formula & case & method & remark & adsorption energy of the reactant before it reacts (negative values mean binding) [eV] & overall reaction energy, from the separated reactants to the product [eV] \\
\hline
otherwise H-terminated 4H-SiC(000-1) with bilayer steps & reaction B(CH3)3(g) → B(CH3)2* + CH3* (dissociative adsorption; B(CH3)2 goes to the C atom and CH3 to the Si atom) at an atom of a step's edge and a top atom bonded to it (bare Si and bare C), 2.62 nm² cell & rev-vdW-DF2//r²SCAN+rVV10 & not checked against measurements & -0.97 & -2.71 \\